Relaxed structures from a DFT study of these cases:
- MoCl5 adsorbed on a full inhibitor layer of aniline (bound by aniline → C6H6N* + ½ H2; 3.3 per nm²) on bare Ru(10-10)
- the reaction [C6H6N]* + MoCl5 → Cl* + [C6H6N]MoCl4* at a full inhibitor layer of aniline (bound by aniline → C6H6N* + ½ H2; 3.3 per nm²) on bare Ru(10-10)
- the reaction MoCl5 → MoCl4* + Cl* at a full inhibitor layer of aniline (bound by aniline → C6H6N* + ½ H2; 3.3 per nm²) on bare Ru(10-10)
- MoCl5 adsorbed on a full inhibitor layer of aniline (bound by aniline → C6H6N* + ½ H2; 3.3 per nm²), less one molecule per cell, on bare Ru(10-10)
- the reaction MoCl5 → MoCl4* + Cl* at a full inhibitor layer of aniline (bound by aniline → C6H6N* + ½ H2; 3.3 per nm²), less one molecule per cell, on bare Ru(10-10)

They can include metastable forms and reference structures, such as a clean host or a free molecule. Learned potentials proposed many of the starting structures, and made any amorphous part.

A slab (C12Cl5H12MoN2Ru64, net moment 0.6 μB), relaxed in r2SCAN+rVV10 with the first 32 atoms held:
96
Lattice="10.788 0 0 -5.394 8.5036 0 0 0 27.5" pbc="T T F"
Ru 0 1.063 6
Ru 2.697 1.063 6
Ru 5.394 1.063 6
Ru 8.091 1.063 6
Ru -2.697 5.315 6
Ru 0 5.315 6
Ru 2.697 5.315 6
Ru 5.394 5.315 6
Ru -1.349 3.189 6.779
Ru 1.349 3.189 6.779
Ru 4.046 3.189 6.779
Ru 6.743 3.189 6.779
Ru -4.045 7.441 6.779
Ru -1.348 7.441 6.779
Ru 1.349 7.441 6.779
Ru 4.046 7.441 6.779
Ru 1.349 1.063 8.336
Ru 4.045 1.063 8.336
Ru 6.743 1.063 8.336
Ru 9.44 1.063 8.336
Ru -1.349 5.315 8.336
Ru 1.349 5.315 8.336
Ru 4.046 5.315 8.336
Ru 6.743 5.315 8.336
Ru 0 3.189 9.114
Ru 2.697 3.189 9.114
Ru 5.394 3.189 9.114
Ru 8.091 3.189 9.114
Ru -2.697 7.441 9.114
Ru 0 7.441 9.114
Ru 2.697 7.441 9.114
Ru 5.394 7.441 9.114
Ru 2.691 1.049 10.715
Ru -0.008 1.072 10.704
Ru 5.388 1.061 10.699
Ru 8.097 1.055 10.697
Ru -2.704 5.326 10.702
Ru 0 5.321 10.697
Ru 2.698 5.29 10.697
Ru 5.395 5.326 10.697
Ru 6.736 3.185 11.421
Ru 1.368 7.43 11.411
Ru -1.34 3.2 11.47
Ru 1.356 3.187 11.512
Ru 4.046 3.191 11.472
Ru -1.351 7.444 11.476
Ru 4.036 7.422 11.485
Ru -4.053 7.461 11.474
Ru 6.788 5.303 12.942
Ru 3.988 1.045 12.993
Ru 9.41 1.039 12.954
Ru 6.748 1.089 12.953
Ru -1.313 5.341 12.995
Ru 1.355 5.329 13.035
Ru 4.125 5.357 13.007
Ru 1.297 1.056 13.113
Ru -0.078 3.224 13.73
Ru 5.426 3.165 13.69
Ru 8.108 3.193 13.661
Ru -0.037 7.531 13.745
Ru 2.644 7.46 13.742
Ru 2.723 3.154 13.765
Ru 5.44 7.456 13.789
Ru -2.644 7.304 13.903
N 2.094 5.881 14.927
N 0.715 0.394 15.167
C 4.436 5.267 15.197
C 3.029 4.913 15.279
H 1.703 0.268 15.406
Cl 6.613 0.062 15.649
C 5.382 4.211 15.56
H 1.371 5.985 15.643
H 4.664 6.27 15.6
Cl -1.544 3.194 15.695
C 3.496 2.625 15.836
C 4.916 2.894 15.803
C 2.566 3.686 15.833
H 6.355 4.492 15.933
H 3.699 8.083 15.917
Mo -0.992 7.372 15.951
H 3.194 1.66 16.198
H 1.554 3.598 16.211
Cl -3.15 6.448 16.167
H 5.573 2.187 16.286
C 0.076 0.652 16.412
C 9.603 0.136 16.693
Cl -0.056 5.624 17.17
H 1.745 1.7 17.292
C 0.741 1.337 17.436
Cl 4.156 0.242 17.83
C 9 0.322 17.928
H 2.623 8.405 18.11
C 0.136 1.539 18.665
C 9.651 1.04 18.921
H 0.675 2.08 19.434
H 9.183 1.194 19.884
